Simulation summary

According to r2SCAN, Na2TlPO4 in I-42m has a theoretical lowest direct band-gap energy E_dir of 4.002 eV.